amorphous InGaZnO4 of low density (4.75 g/cm³), In atom (bonded to 5 O and 1 H; to 5 O without the defect; 1.90 Å from the defect) at interstitial H (charge -1; as H on metal; nearest metals Zn at 1.7 Å, In at 1.9 Å, In at 3.4 Å, Zn at 3.5 Å and Ga at 3.5 Å) by DFT-r2SCAN (remark: such values missed their lab check, which had only other elements; a learned potential made the glass; usually not the lowest form at this charge; includes a lasting rearrangement of the glass) → ¹¹⁵In NMR quadrupolar coupling parameter C_Q 314 MHz, electric field gradient asymmetry parameter 0.44